First-principles data

r2SCAN+rVV10 predicts that a Zn atom (in CH3Zn; bonded to C, and to Co of the surface) of reacted ZnMe2 (split into CH3Zn (on Co) and CH3 (on Si)) on bare CoSi2(111), ending in a Si-Co-Si trilayer (coverage 0.91 per nm²) (remark: other products may be lower) has a bond length Zn-C of 1.93 Å, a bond length Zn-Co (to the surface) of 2.36 Å and a height above the adsorbate-free surface's top heavy atom of 1.8 Å.
r2SCAN+rVV10 predicts that a Zn atom (bonded to 2 C, and to N of the surface) of intact adsorbed ZnMe2 on (0001)-oriented β-Si3N4 with surface concentrations of 6.0 × 10¹⁴ NH2/cm² and 6.0 × 10¹⁴ NH/cm² (at a coverage of 0.67/nm²) has a bond length Zn-C of 1.96 Å, a bond length Zn-N (to the surface) of 2.20 Å and a height above the adsorbate-free surface's top heavy atom of 1.9 Å.
r2SCAN+rVV10 gives a Zn atom (in C2H5Zn; bonded to C, and to 3 Mo of the surface) of the adsorbed product of the step ZnEt2 → ZnEt* + Et* on clean (110) surface of molybdenum (at a coverage of 0.89/nm²) (remark: the product may have lower forms) a bond length Zn-C of 1.97 Å, a shortest bond length Zn-Mo (to the surface) of 2.72 Å, a longest bond length Zn-Mo (to the surface) of 2.81 Å and a height above the adsorbate-free surface's top heavy atom of 2.2 Å.
r2SCAN+rVV10 gives a Zn atom (bonded to 2 C, and to 2 Ru of the surface) of intact adsorbed ZnMe2 on bare, unpassivated (110) RuAl (at a coverage of 1.00/nm²) (remark: at best metastable, as a reacted form is lower) a bond length Zn-C of 1.99 Å, a bond length Zn-Ru (to the surface) of 2.50 Å and a height above the adsorbate-free surface's top heavy atom of 2.1 Å.